We ran DFT-PBEsol on the band of the Si-O stretch of OH bonded to Si (mixed with the symmetric N-C stretch of CH3 bonded to N; the higher in wavenumber of 2 such; one mode per cell) at the reacting site before the step O-Mo(NMe2)3* → O-MoH(NMe2)2* + MeN=CH2 (earlier: Mo(NMe2)4 binds at O-H and loses NMe2 as HNMe2) on OH-terminated α-cristobalite SiO₂(101) with 4.9 single Si-OH groups per nm² (1.6 nm² cell) (remark: not checked against measurements) and found that its infrared intensity I_⊥ (per cell, field perpendicular to the surface plane) is 68 km/mol.